C4H8BF4LiO (P21/c) / r2SCAN+rVV10 / m_e* (7° from [001]): 1.1 m_e / electron effective mass m_e* along the b direction: 1.5 m_e / effective electron mass at 7° to the a* axis: 1.6 m_e
In2WO6 (Pnnm) / DFT (r2SCAN) / electron effective mass m_e* along the b direction: 0.50 m_e / conduction-band effective mass along c: 1.2 m_e / m_e*[100]: 3.8 m_e
C4H8Cl2NpO3 (C2/c) / r2SCAN+rVV10 / conduction-band effective mass along c: 4.3 m_e
Ca2NpMoO6 (P21/c) / r2SCAN+U / effective electron mass at 18° to the a* axis: 11 m_e / electron effective mass m_e* along the b direction: 12 m_e / m_e* (18° from [001]): 13 m_e